DFT results

Crystal	Symmetry	Method	Result	experiment
monoclinic CrTiVTe4	Cm	DFT-r2SCAN	mass density 6.26 g/cm^3; energy above the convex hull of competing phases 12 meV per atom; atomization energy per atom 3.78 eV/atom; electronic density of states at the Fermi level N(EF) 0.31 per eV per atom	-
brownmillerite-type Sr2In2O5	-	DFT-r2SCAN	mass density 5.73 g/cm^3; energy above the convex hull of competing phases 46 meV per atom; atomization energy per atom 4.87 eV/atom	-
monoclinic InGa2As3	Cc	r2SCAN+rVV10	mass density 5.47 g/cm^3; energy above the convex hull of competing phases 11 meV per atom; atomization energy per atom 3.38 eV/atom	-
α-Cu(IO3)2	-	r2SCAN+U	mass density 5.19 g/cm^3; energy above the convex hull of competing phases -60 meV per atom	density 5.275 g/cm³ (α, monoclinic)
La3CoZn	C2/m	DFT-r2SCAN	mass density 6.73 g/cm^3; energy above the convex hull of competing phases 57 meV per atom; atomization energy per atom 3.71 eV/atom; electronic density of states at the Fermi level N(EF) 0.68 per eV per atom	-
orthorhombic Ca4Rh5P5	Cmcm	r2SCAN+rVV10	mass density 5.58 g/cm^3; energy above the convex hull of competing phases 62 meV per atom; atomization energy per atom 5.05 eV/atom; electronic density of states at the Fermi level N(EF) 0.52 per eV per atom	-
rhombohedral HgGa4Sb4Te	R3m	r2SCAN+rVV10	mass density 6.15 g/cm^3; energy above the convex hull of competing phases 15 meV per atom; atomization energy per atom 2.85 eV/atom	-
rhombohedral Gd2O3	R-3	DFT-r2SCAN	mass density 7.62 g/cm^3; atomization energy per atom 7.01 eV/atom	Gd2O3 (phase not stated): density 7.407 g/cm³ (powder, 288 K, printed as relative density)
orthorhombic DyRu2B	Pnma	DFT-r2SCAN	mass density 10.50 g/cm^3; energy above the convex hull of competing phases 12 meV per atom; electronic density of states at the Fermi level N(EF) 0.33 per eV per atom	-
orthorhombic Sc7Ni2Te2	Imm2	DFT-r2SCAN	mass density 4.82 g/cm^3; energy above the convex hull of competing phases 5 meV per atom; atomization energy per atom 4.51 eV/atom; electronic density of states at the Fermi level N(EF) 0.74 per eV per atom	-
monoclinic TbOF	P2_1/c	r2SCAN+rVV10	mass density 7.54 g/cm^3; energy above the convex hull of competing phases 26 meV per atom	TbOF (phase not stated): density 7.89 g/cm³
orthorhombic SmPdSn	Pnma	DFT-r2SCAN	mass density 9.09 g/cm^3; energy above the convex hull of competing phases -89 meV per atom; electronic density of states at the Fermi level N(EF) 0.54 per eV per atom	-
orthorhombic Rb2SnO3	Cmcm	r2SCAN+rVV10	mass density 4.98 g/cm^3; energy above the convex hull of competing phases -43 meV per atom; atomization energy per atom 4.10 eV/atom	-
β-MnO2	-	DFT-r2SCAN	mass density 5.25 g/cm^3; energy above the convex hull of competing phases -98 meV per atom; atomization energy per atom 4.98 eV/atom	density 5 g/cm³ (pyrolusite, specific gravity), cohesive energy 4.4716 eV per atom (tetragonal, 0 K)
Cu2CdGeTe2S2	C2	r2SCAN+rVV10	mass density 5.57 g/cm^3; energy above the convex hull of competing phases 39 meV per atom; atomization energy per atom 3.43 eV/atom	-
cubic NaCaPt4	F-43m	DFT-r2SCAN	mass density 12.90 g/cm^3; energy above the convex hull of competing phases -25 meV per atom; atomization energy per atom 5.10 eV/atom; electronic density of states at the Fermi level N(EF) 0.31 per eV per atom	-
trigonal YSc2S3	P-3m1	DFT-r2SCAN	mass density 4.05 g/cm^3; energy above the convex hull of competing phases 23 meV per atom; atomization energy per atom 5.65 eV/atom; electronic density of states at the Fermi level N(EF) 0.49 per eV per atom	-
orthorhombic Cu2ZnGeTe2S2	P2_12_12	r2SCAN+rVV10	mass density 5.46 g/cm^3; energy above the convex hull of competing phases 78 meV per atom; atomization energy per atom 3.47 eV/atom	-
tetragonal SrHfO3	-	DFT-r2SCAN	mass density 7.63 g/cm^3; energy above the convex hull of competing phases 7 meV per atom; atomization energy per atom 6.98 eV/atom	SrHfO3 (orthorhombic perovskite, Pnma): density 7.6 g/cm³
orthorhombic TaNbCu2Al2	Amm2	DFT-r2SCAN	mass density 8.72 g/cm^3; energy above the convex hull of competing phases 37 meV per atom; atomization energy per atom 5.21 eV/atom; electronic density of states at the Fermi level N(EF) 0.45 per eV per atom	-
Ti2ReHg	P4/mmm	r2SCAN+rVV10	mass density 12.13 g/cm^3; energy above the convex hull of competing phases -13 meV per atom; atomization energy per atom 4.98 eV/atom; electronic density of states at the Fermi level N(EF) 0.67 per eV per atom	-
Mn6CoOs	Cmmm	DFT-r2SCAN	mass density 8.93 g/cm^3; energy above the convex hull of competing phases 27 meV per atom; atomization energy per atom 4.13 eV/atom; electronic density of states at the Fermi level N(EF) 0.38 per eV per atom	-
orthorhombic SiSe	Cmc2_1	r2SCAN+rVV10	mass density 3.64 g/cm^3; energy above the convex hull of competing phases 47 meV per atom; atomization energy per atom 4.09 eV/atom	-
Pr2SbO2	I4/mmm	DFT-PBEsol	mass density 6.64 g/cm^3; energy above the convex hull of competing phases -31 meV per atom; electronic density of states at the Fermi level N(EF) 0.16 per eV per atom	-